Ti₂Ru (space group P-3m1, No. 164) by hybrid DFT (HSE06) → density of states within about 0.2 eV of the Fermi level 0.410 states/eV per atom, spin polarisation near the Fermi level 15.02 %, largest spin moment on one atom 1.447 μB
Cu3Al3SeS5 (space group P31m) by hybrid DFT (HSE06) → mean electron effective mass 0.23 electron masses
Ga₃AsSb₂ (space group P-4m2, No. 115) by PET-OMAD-S (machine-learned potential) → volume 26.5 Å³ per atom
ScAlN₂ (space group Cm, No. 8), with the lattice vectors of GaAlN₂ by hybrid DFT (HSE06) → calculated band gap 4.73 eV
Ta5Ni (space group C2/m) by DFT (PBEsol) → density of states within about 0.2 eV of the Fermi level 0.892 states/eV per atom, shear modulus (Hill average) 63.18 GPa, Young's modulus (Hill average) 172.3 GPa, Poisson's ratio (Hill average) 0.364, longitudinal speed of sound in a polycrystal 4.280 km/s, transverse speed of sound in a polycrystal 1.980 km/s
AuCuGa₂O₄ (space group P-6m2, No. 187) by hybrid DFT (HSE06) → mean electron effective mass 0.44 electron masses
Pt₂AsTe (space group P-6m2, No. 187) by mBEEF → volume 19.1 Å³ per atom
SnSi7 (space group P-4m2), +2.4% biaxial strain in the (001) plane, other dimensions held by GFN1-xTB (tight binding) → energy relative to the unstrained cell 13.47 meV/atom, mean in-plane stress, positive in tension 3.621 GPa